binary-encounter-Bethe (BEB) theory on G0W0 levels//ωB97X-D3(BJ) predicts that gaseous ZrCl4(SMe2) (name: tetrachloro(dimethyl sulfide)zirconium) (remark: not checked against measurements) has a ⟨σ_ion v⟩ for Maxwellian electrons at kT_e = 2 eV of 5.6e-16 m³/s, a ⟨σ_ion v⟩ for Maxwellian electrons at kT_e = 3 eV of 5.3e-15 m³/s, a ⟨σ_ion v⟩ for Maxwellian electrons at kT_e = 5 eV of 3.8e-14 m³/s and a ⟨σ_ion v⟩ for Maxwellian electrons at kT_e = 10 eV of 2e-13 m³/s.

r2SCAN+rVV10//rev-vdW-DF2 predicts that the Al(CH3)3 adsorbate on the IrAl(110) slab with mixed Al–Ir termination and a pre-existing adlayer of 7.8 CH3 units per nm² (supercell area of 1.02 nm²) (remark: the same calculation in rev-vdW-DF2 missed its lab check on clean surfaces; an adsorbed state may be short-lived; a bond is so stretched that an adsorbate may be little more than its pieces; it binds differently on the clean surface) has a change in adsorbate binding energy from the clean surface (positive = weakened, negative = strengthened) of 1.51 eV.